DFT results

When the tetragonal Ga$_2$InSn (101) surface in #129 (4.1 Å thick film) is calculated with r2SCAN, the work function is 4.4 eV. When a neutral missing La atom (V$_\text{La}$) (site 2 of 2) in tetragonal GeLa$_2$MoO$_8$ in #82 (24-atom host supercell) is calculated with PBEsol, the total magnetization of the cell is 3 μ_B and the highest spin magnetic moment among all atomic sites is 0.525 μ_B. We ran LDA on Ge substituting for Sn in TaSn2 in P3212 (1 in 18) (remark: doubtful: it includes the strain energy of another functional's geometry) and found that its substitution energy is -0.2 eV. We ran PBEsol on Lu substituting for Sc (next to 3 La and 9 Sc) in La2Sc3 in R-3m (1 in 21) and found that its density of states within about 0.4 eV of the Fermi energy is 1.359 states/eV per atom.